At the rev-vdW-DF2 level, CuSn3O4 (P4mm) (+3% biaxial strain in the (001) plane) shows a V/N of 17.2 Å³/atom.